Task: estimate the r2SCAN on HSE06 geometries result for Ru on Hf's site in monoclinic HfO2 [P21/c] (charge -3, spin 1/2, about C1 symmetry, nucleus: O with 3 Hf at 2.02 to 2.12 Å, 2.99 Å from the atom with the most spin) (remark: this charge is never the stable one; in a test radical the isotropic part was over 25% off the all-electron value).
Answer: ¹⁷O A_iso -12.4 MHz and uniaxial hyperfine constant b of the oxygen-17 nucleus (A∥ = a + 2b) -3.53 MHz

Task: estimate the r2SCAN+rVV10 result for a single Co adatom on bare GaN(10-10) (remark: functionals disagree on its spin).
Answer: shortest distance to an N atom at the most stable adsorption site 1.92 Å, vertical distance above the outermost atom of the clean surface, at the minimum-energy site 1.52 Å, Bader charge in the most favourable adsorption site 0.36 e and magnitude of the Hirshfeld atomic spin population N↑ − N↓ of the adatom at the minimum-energy site 2.65 μB

Task: estimate the ωB97M-V/SMD//B3LYP-D4 result for the second transition state in the aqueous cleavage of the Ge-Sn bond of GeH3-SnH3 (a cluster model of GeSn) by F⁻ (3 further explicit waters, etchant at 1 mol/L, direct path with no adduct; at this point: H transfer).
Answer: central Ge atomic charge (IAO) 0.83 e and partial charge on the leaving tin from intrinsic atomic orbital analysis 0.20 e

Task: estimate the r2SCAN+rVV10 result for the reaction Si-C + H2 → Si-H + H-C of one molecule with one Si-C bond in organosilicate glass (SiCOH) with CH2 as a quarter of its bridges (modelled as Si32C16O48H32) (at one 1.87 Å bond picked for a low product, with the attacked Si bonded to 2 O and 2 C, and the leaving C to 2 H and 2 Si at angles of 107°, 111° and 116° to the bond, at the transition state) (remark: the glass is a bond-switching model; other bonds change too).
Answer: QTAIM charge of the attacked Si center 3.04 e, partial charge (Bader) on the leaving C -1.15 e, net Bader charge on the reacting molecule's attacking H -0.53 e and net atomic charge of the transferred H from Bader analysis 0.10 e

Q: What does harmonic transition-state theory on optB88-vdW//rev-vdW-DF2 give for the reaction Rh(MeCp)* + O* → Rh* + cyclo[C(CH3)(O)CHCHCHCH]* on Rh(111) (remark: the same calculation in rev-vdW-DF2 missed its lab check on barriers; the saddle is only one stage's, and another may be higher; a much lower path may exist; DFT didn't follow the whole path)?
A: The log10 of the forward rate constant in s⁻¹ at 200 °C, per site at unit coverages is -9.1, the log10 of the forward rate constant in s⁻¹ at 300 °C, per site at unit coverages is -5.3, the log10 of the forward rate constant in s⁻¹ at 400 °C, per site at unit coverages is -2.7 and the log10(k_rev/s⁻¹) at 300 °C, per site at unit coverages is 6.0.

Task: estimate the ωB97M-V/SMD//B3LYP-D4 with no outer waters result for the aqueous conversion of [Ni(C3H4N2)(OH)(H2O)4]⁺ (octahedral, triplet, ligand bound by 1 ring N, protonated at ring N) to [Ni(C3H4N2)(OH)(H2O)3]⁺ (square pyramidal, triplet, ligand bound by 1 ring N, protonated at ring N) (balanced by liquid water; ligand, in any protonation state: imidazole) (remark: not checked against measurements).
Answer: standard-state Gibbs free energy change (25 °C) 3.8 kJ mol⁻¹

Task: estimate the RPBE result for substitutional Ni at the Al site of the Σ5 (310)[001] symmetric tilt grain boundary in CsCl-type NiAl (one antisite atom per 0.78 nm²) (remark: not checked against measurements).
Answer: ΔE_seg for the lowest-energy segregation site, bulk NiAl substitutional reference (negative = attractive) -0.56 eV

Q: What does LAK on r2SCAN geometries give for an O atom (bonded to 1 In, 1 Ga and 1 Zn; 3.62 Å from the defect) at an O vacancy holding two H (charge 0; as two H on metals; the missing O was bonded to 2 In, 1 Ga and 1 Zn; nearest metals Ga at 1.7 Å, Zn at 2.1 Å, In at 2.5 Å, In at 2.8 Å and Ga at 2.9 Å) in low-density amorphous InGaZnO4 (5.53 g/cm³) (remark: such values missed their lab check; a learned potential made the glass)?
A: The ¹⁷O quadrupolar coupling constant C_Q is 5.64 MHz.

Task: estimate the PBE0-D3(BJ)//ωB97X-D3(BJ) result for gas-phase negative ion formation via e⁻ + HfCl3(NH3) → HfCl2(NH3) + Cl⁻ (remark: not checked against measurements).
Answer: thermochemical reaction threshold ΔE(0 K) 1.85 eV

Task: estimate the DFT (PBEsol) result for the surface vacancy defect (V_Mo) on BCC molybdenum (211) (ideal cut) (remark: the same calculation in r2SCAN missed its lab check on pure metals' adatoms).
Answer: migration barrier along [-111] 0.97 eV, activation energy for diffusion parallel to [-111] (sum of formation and migration energies) 1.84 eV, migration barrier across [-111] 1.87 eV and sum of the formation and migration energies for diffusion across [-111] 2.75 eV

Q: What does RPBE-D3//r2SCAN+rVV10 give for TiI4 on α-cristobalite SiO2(101) with 4.9 single silanols per nm² (coverage 0.61 per nm², intact) (remark: the same calculation in r2SCAN+rVV10 missed its lab check)?
A: The electronic adsorption energy ΔE_ads, exothermic negative is -0.57 eV.

Q: What does r2SCAN meta-GGA give for an O atom (bonded to 1 In and 3 Zn; 3.03 Å from the defect) at an O vacancy (charge +2; the missing O was bonded to 1 In and 2 Ga; nearest metals In at 2.2 Å, Ga at 3.0 Å, Ga at 3.0 Å, Zn at 3.1 Å and Ga at 3.4 Å) in amorphous In-Ga-Zn oxide (In:Ga:Zn = 1:1:2) (remark: not checked against measurements; a learned potential made the glass; without the cell's charged background, about 0.2 eV higher per unit of positive charge; with the core hole its sign may differ)?
A: The initial-state ΔBE(O 1s) vs. the O mean in the defect-free film is 0.34 eV and the initial-state contribution to the O 1s binding energy shift, referenced to the same atom with no defect present is 0.30 eV.

Task: estimate the r2SCAN + spin-orbit coupling result for Ge2Hf3 [P4/mbm] (r2SCAN structure).
Answer: ballistic conductance per unit area across the (001) plane 0.502 ×10¹⁵ S/m², ballistic conductance per unit area across the (100) plane 0.419 ×10¹⁵ S/m², ballistic conductance per unit area across the (110) plane 0.396 ×10¹⁵ S/m², ballistic conductance per unit area across the (101) plane 0.501 ×10¹⁵ S/m² and ballistic conductance per unit area across the (111) plane 0.488 ×10¹⁵ S/m²

Q: What does r2SCAN+rVV10 give for the reaction O-H* + HfCl4 → O-HfCl3* + HCl at a full inhibitor layer of 3-hexyne (bound by hexyne + H* → C6H11*; 2.7 per nm²), less one molecule per cell, on amorphous TiO2 with 4.1 OH/nm² (1.46 nm² cell) (remark: an unconfirmed saddle; one patch of a glass that a learned potential made)?
A: The H–Cl distance between the reacting atoms in the transition state is 1.45 Å, the Hf–O distance between the reacting atoms in the transition state is 2.12 Å, the O–H distance between the reacting atoms in the transition state is 1.34 Å and the Hf–Cl distance between the reacting atoms in the transition state is 2.77 Å.

Q: What does LDA on r2SCAN+rVV10 geometries give for a free-standing (100) film of 6 cation layers cut from θ (C2/m) Al2O3 (indexed on a 11.8 × 2.9 × 5.6 Å cell, 2×1 cell, with 3 HF taken up on each face per 33 Å² cell) (remark: not checked against measurements; some molecules are loosely bound and turn easily; sensitive to the arrangement of H)?
A: The abs(E_vac(top face) − E_vac(bottom face)) is 0.00 eV.

Q: What does HSE06 hybrid DFT give for a Ta interstitial defect in c-Si (charge +1, spin 1, about C3v symmetry, nucleus: Si with 4 Si at 2.33 to 2.46 Å and 1 Ta at 2.44 Å, 2.44 Å from the atom with the most spin) (remark: the ground state is unsure; sensitive to the k-mesh; the isotropic part lacks core polarization)?
A: The smallest-magnitude principal value of the ²⁹Si hyperfine tensor is 10.1 MHz, the intermediate-magnitude principal value of the ²⁹Si hyperfine tensor is 10.3 MHz and the largest-magnitude principal value of the ²⁹Si hyperfine tensor is 10.3 MHz.